ordered Hf0.5Ti0.5MoC2 (C2/m) by GGA-PBE -> lowest optical phonon at the zone centre (negative if imaginary) 115.5 cm⁻¹
hexagonal-diamond Ge (P63/mmc), (0001) surface, 10.0 Å film, hydrogen-capped by GGA-PBE -> electron affinity 4.28 eV
ordered Sn0.5Si0.5O2 (I-4), (1 0 0) facet, 5.3 Å thick layer by GGA-PBE -> computed smallest direct gap 2.562 eV
CrTaN2 (Cm) by GGA-PBEsol (remark: not the ground state) -> density of states within about 0.2 eV of the Fermi level 0.617 states/eV per atom, mean Fermi velocity 3.206 10⁵ m/s, spin polarisation near the Fermi level 35.83 %, largest spin moment on one atom 1.563 μB
tolbachite (CuCl2) (C2/m), sheet, 4 layers by r2SCAN+D3(BJ) -> ionization potential 7.09 eV
Al6P5As (P3m1) by PBEsol0 -> computed widest gap near the Fermi level 2.582 eV, computed gap between filled and empty levels 2.582 eV
bcc elemental tantalum, (1 1 0) facet, 4.7 Å thick layer by GGA-PBE -> surface energy 2.40 J/m² [measured: Ta (bcc, Im-3m): mean surface energy 2.9 J/m² (value for 0 K)]
PdSe2 (Pa-3), Cu substituting for Pd, 1 in 8 by GGA-PBEsol -> substitution energy 0.50 eV
TiFe, (110)-oriented film, ~8 Å thick, outermost Fe replaced by Ru by rev-vdW-DF2 -> work function 4.98 eV
Ta2MoCo (Fm-3m), (1 1 0) facet, 6.7 Å thick layer by EAM (force field) -> surface energy 2.04 J/m²
TiO2 (titanium(IV) oxide) (C2221), neutral vacancy on the oxygen sublattice (site 1 of 3), calculated in a cell of 36 atoms by DFT-LDA -> computed widest gap near the Fermi level 2.717 eV, computed gap between filled and empty levels 0.504 eV [measured: undoped TiO2 (phase not stated): band gap 3.2 eV]
Ti3CN2 (P-3m1), neutral vacancy on the titanium sublattice (next to 3 C and 3 N), 24 atoms per supercell, pure elements as reference by MACE-MPA-0 (machine-learned potential) -> formation energy 5.34 eV